First-principles data

LaYBr6 [R3, No. 146] by HSE06 => calculated band gap 5.0 eV